Q: What does r2SCAN+rVV10 give for CsCo2Sb2(0 0 1) in I4/mmm, tetragonal (NM calculation)?
A: The work function is 1.59 eV.

Q: What does r2SCAN give for LaMg2 in P63/mmc, hexagonal?
A: The theoretical density is 3.66 g/cm3, the E_compound − E_competing phases is 13 meV atom⁻¹, the energy of cohesion is 2.59 eV/atom and the density of states at the Fermi level is 0.96 per eV per atom.
In experiments on LaMg2 (Fd-3m), the density is 3.677 g/cm³.

Task: estimate the r2SCAN result for B2 ZrRu in Pm-3m, cubic.
Answer: formation energy -0.72 eV/atom
Experimentally, it has a formation enthalpy of -150 kJ/mol (calorimetry).

Task: estimate the r2SCAN result for AcMgSi(1 0 3) in P4/nmm, tetragonal.
Answer: work function 2.73 eV